First-principles data

Compound, Symmetry, System, Functional, Remark, Substitution energy [eV]
orthorhombic Ag7Al, Pmmm, "substitutional Zn on the Ag site (site 3 of 4), 1/28 substitution", PET-OMAD-S (machine-learned potential), -, -0.17
YScInN3, P2/m, "O substituting for N (next to 3 In, 1 Sc and 2 Y), 1 in 12", TM, doubtful: it includes the strain energy of another functional's geometry, -2.64
hexagonal Ga2S3, -, "substitutional Rh on the Ga site (site 2 of 2), 1/12 substitution", MS0, doubtful: it includes the strain energy of another functional's geometry, 1.92
monoclinic LiScI4, C2/m, "substitutional S on the I site (next to 1 Li and 2 Sc), 1/24 substitution", r2SCAN+D3(BJ)-ATM, -, 1.34
Ga4Al2PAs5, R3, "Ge substituting for P, 1 in 4", MACE-MPA-0+D3(BJ) (machine-learned potential), -, 1.36
orthorhombic Sr5Ag3, Fmmm, "substitutional La on the Sr site (4-fold site), 1/20 substitution", DFT (PBEsol), -, 0.38
rhombohedral SnGe3Si10, R3m, "substitutional C on the Si site (site 7 of 10), 1/30 substitution", DFT (PBEsol), -, 1.61
rhombohedral HfZr3O, R-3m, "substitutional F on the O site, 1/7 substitution", DFT (PBEsol), -, 2.24